Simulation summary

Mn₂Fe₃NiSi₂ (P4₂/nnm, tetragonal)
functional: r²SCAN
calculated band gap: 0.0 eV

AlRhF₆ (R32, rhombohedral)
functional: HSE
calculated band gap: 3.9 eV

BaCaZn (P3̄m1, trigonal)
functional: r²SCAN
calculated band gap: 0.0 eV

YAl₁₅N₁₆ (P4̄2m, tetragonal)
functional: HSE
calculated band gap: 3.9 eV

Li₁₄MnN₅ (Cmmm, orthorhombic)
functional: HSE
calculated band gap: 1.0 eV

MgPt₃Cu₂ (Cmmm, orthorhombic)
functional: r²SCAN
calculated band gap: 0.0 eV

BiOS (I4/mmm, tetragonal)
functional: DD-r2SCANH with spin-orbit coupling
calculated band gap: 1.0 eV

MnHfO3 (R3c)
functional: r2SCANh
calculated band gap: 4.2 eV